DFT-r2SCAN predicts that a single interstitial Pt atom in a-W$_{36}$Si$_{14}$N$_{50}$ (largest interstitial voids as initial sites, relaxed, arithmetic mean over sites) (remark: a learned potential made the glass) has a Pt Bader charge in the transition state for the lowest-barrier migration hop of -0.54 e, an atoms-in-molecules (AIM) volume of Pt at the saddle of the easiest diffusion jump of 21.2 Å3, a μ(Pt) at the saddle point, lowest-barrier hop of 0 μB and a first-neighbor distance of Pt at the saddle of the hop with the lowest activation energy of 2.12 Å.